DFT results

Compound, Space group, Method, Result
Pb3Ca2O8, R-3m, r2SCAN+rVV10, calculated density 6.99 g/cm^3; energy relative to the most stable decomposition products 28 meV atom⁻¹; energy of cohesion 4.57 eV per atom
IrLa2Br2, P-3m1, r2SCAN+rVV10, V/N 30.9 Å³/atom
Cu2B3S4, C2/m, r2SCAN, magnetic moment 0.00 μB per atom
AgK2AsBr6, Fm-3m, r2SCAN+rVV10, ΔH_f -1.05 eV per atom
potassium diiodoaurate, Pnma, r2SCAN+rVV10, ΔH_f -0.82 eV per atom
YTl2KCl6, Fm-3m, r2SCAN0, V/N 33.6 Å³/atom
BeNiO3, R3m, r2SCAN+rVV10, bulk modulus B_0 102 GPa
In2V2O7, C2, r2SCAN+U, calculated density 4.19 g/cm^3; energy relative to the most stable decomposition products 147 meV atom⁻¹
V2HgCeO8, I-4m2, r2SCAN, ΔH_f -2.47 eV per atom
thiodithiazyl dichloride, P21, r2SCAN+D4, ΔH_f 0.17 eV per atom
Lu2MgS4, Fd-3m, r2SCAN, G-modulus 29 GPa; Young modulus 76 GPa
IrLi4O5, P-1, r2SCAN, ΔH_f -1.69 eV per atom